## Fr2MoOCl5 (No. 107)
r2SCAN results
length of lattice vector a: 7.353 Å
c-axis lattice parameter: 10.59 Å